Calculated properties

Task: estimate the r²SCAN result for a (010)-oriented Ca2MnGaO5 surface (Ima2, No. 46) (top layer a half layer of O, then O).
Answer: direction-averaged surface stress (tensile positive) 0.7 N/m

Experiment gives ZnO (P63mc) a defect level below the conduction band of 46.1 meV, or 0.0461 eV (for H, donor, photoluminescence).
Q: What does HSE06 give for H on O's site in wurtzite ZnO (P63mc) (remark: further charges may be stable)?
A: The (1+/0) level's depth below the conduction band minimum is 0.03 eV.

Q: What does r2SCAN+rVV10 give for the (10-1) surface of Er(OH)2Cl (P21/m) (ending in O over H)?
A: The surface energy σ is 0.65 J m-2.

Task: estimate the r²SCAN result for a (100)-oriented Hf2Nb2C3 surface (C2/m, No. 12) (top layer a half layer of C, then Hf).
Answer: outward displacement of the outermost C atoms relative to the slab centre -0.20 Å